formula, space group, theory, result
CdZnGe2Bi4, I-4, PET-OMat-S (machine-learned potential), shear modulus (Hill average) 11.72 GPa; Young's modulus (Hill average) 31.60 GPa; elastic constant C11 43.38 GPa; elastic constant C12 30.85 GPa; elastic constant C13 29.30 GPa; elastic constant C33 45.29 GPa
ZrCo4Sn, F-43m, MACE-MPA-0 (machine-learned potential), shear modulus (Hill average) 54.78 GPa; Young's modulus (Hill average) 148.0 GPa; elastic constant C11 223.2 GPa; elastic constant C12 136.0 GPa; elastic constant C44 63.84 GPa; Poisson's ratio (Hill average) 0.351